{"compound": "ordered Ba0.25Sr0.25Ca0.5NbO3", "space_group": "I4mm", "method": "DFT (PBE)", "remark": "doubtful: the cell and its end members may not have kept one structure", "energy of mixing from BaCaNb2O6 and SrCaNb2O6 in the P4mm structure [meV/atom]": 0.315}